Calculated properties

When the gas-phase reaction TaF4(OiPr) → TaHF4 + Me2CO is calculated with ωB97M(2)//ωB97M-V (remark: not checked against measurements; the saddle lies below the separated products), the activation enthalpy at 298 K (one step) is 161.0 kJ/mol.
When H_O (one H on an O site) in amorphous In-Ga-Zn oxide with In:Ga:Zn = 1:3:2 is calculated with HISS (remark: a learned potential made the glass; not checked against measurements), the standard deviation over sites of the reaction energy per H of filling the vacancy from H2 gas (charge 0 when empty and +1 when filled, Fermi level at the conduction band minimum) is 0.56 eV and the standard deviation over sites of the reaction energy per H of filling the vacancy from H2 gas (charge +2 when empty and +1 when filled, Fermi level at the conduction band minimum) is 0.62 eV.
We ran B2GP-PLYP-D3(BJ)//ωB97X-D3(BJ) on the gas-phase dissociative electron attachment e⁻ + Ta(OEt)2 → Ta(OEt)⁻ + OEt (remark: not checked against measurements; a ground state's spin is unsure; a structure keeps a stray imaginary mode) and found that its thermochemical threshold energy at 0 K is 5.39 eV.
We ran DFT-LDA on monoclinic HfO₂, space group P21/c, with Sn substituted on 6.25% of the cation sublattice (lattice-matched to the polar phase's (111) plane under 0% biaxial strain, own minimum-energy orientation, cation disorder from a single Hf₃₀Sn₂O₆₄ SQS) (remark: not checked against measurements; the monoclinic phase is strongly distorted) and found that its mean static permittivity (at fixed strain) is 22.6, its static permittivity normal to the film (at fixed strain, with its long axis at about 55° to the film's normal, its twofold axis at about 55° to the film's normal and the normal within its acute angle) is 19.7, its mean optical permittivity is 4.95, its lowest principal static permittivity (at fixed strain) is 15.0, its middle principal static permittivity (at fixed strain) is 21.2 and its highest principal static permittivity (at fixed strain) is 31.7.
We ran r²SCAN-D4//ωB97X-D3(BJ) on the gas-phase dissociative electron attachment e⁻ + AlMeBr → AlBr + CH3⁻ (remark: not checked against measurements) and found that its thermochemical threshold energy at 0 K is 1.74 eV.
We ran rev-vdW-DF2//r²SCAN+rVV10 on the reaction HF(g) → HF(surface, split or whole) on OH-bearing a-SiO₂ + 2.8 HF(ads)/nm² in a rearranged geometry (1.45 nm² supercell) (remark: not checked against measurements; a rebuilt layer, which a real surface needn't reach; one patch of a glass that a learned potential made) and found that its mean reaction energy (from zero up to this coverage) is -0.90 eV and its mean reaction energy (from 1.4 per nm² up to this coverage) is -0.85 eV.
We ran r²SCAN-D4//ωB97X-D3(BJ) on the reaction TeHCl(g) + e⁻ → TeCl⁺(g) + H(g) + 2e⁻ (remark: not checked against measurements) and found that its thermochemical threshold energy at 0 K is 11.30 eV.
When the reaction Ni(CH3N(CH3)CH2CHN(CH3)CH3)* → Ni* + CH3N(CH3)CH2CHN(CH3)CH3* on Ni-terminated δ-Ni2Si(100) (axes b < a < c) is calculated with rev-vdW-DF2, the Ni-N distance in the transition state (breaking bond) is 2.95 Å, the magnitude of the transition state's imaginary frequency (rigid slab) is 89 cm-1, the net Bader charge on the adsorbate in the transition state is -0.10 e and the zero-point correction to the forward barrier is -0.06 eV.
We ran ωB97M-V/SMD//B3LYP-D4 on the first intermediate in the aqueous cleavage of the Si-O bond of SiF3-OAs(OH)2 (a cluster model of arsenic-doped oxide) by HF2⁻ (3 further explicit waters, etchant at 1 mol/L, associative path; at this point: adduct) and found that its Si-O Wiberg bond order (bond to the leaving group) is 0.73, its intrinsic atomic orbital charge on the central Si is 2.02 e and its intrinsic atomic orbital charge on the leaving O is -0.98 e.
When an unsupported (1̄11) nanosheet comprising 6 cationic layers of m-Hf₀.₅Zr₀.₅O₂ (P21/c) (Hf and Zr in alternate planes, bare, doped with 2 La for Hf and 1 O vacancy per 44 Å² cell, dopants in the outermost cation layer) is calculated with one-shot HSE06 on r²SCAN+rVV10 orbitals and geometries (remark: the same calculation in r2SCAN+rVV10 missed its lab check), the segregation energy from the film's middle (negative if favorable) is -1.537 eV per La.
When an intermediate of the gas-phase reaction SiCl(CH3)3 + Si(NH2)4 → Si(CH3)3(NH2) + SiCl(NH2)3 (singlet, whose only reacting bonds are the old Si-N and the new Si-N; second reactant: a molecular model of an amino group; surface modeled: silicon nitride) is calculated with ωB97M-V//ωB97X-D3(BJ) (remark: not checked against measurements), the enthalpy at 298 K relative to the separated reactants is 9.1 kJ/mol.
We ran rev-vdW-DF2 on an ordered monolayer of the alkyne C20H38 (R-C≡CH → RCC* + ½ H2, R = octadecyl) on bare (110)-oriented tungsten surface (4.04 molecules per square nanometre, with 2 in the computational cell) (remark: not checked against measurements) and found that its reaction energy per molecule (from the uncoated surface and the gas, negative if favourable) is -5.07 eV, its reaction energy per area (from the uncoated surface and the gas, negative if favourable) is -20.5 eV/nm² and its work function of the uncoated surface is 5.06 eV.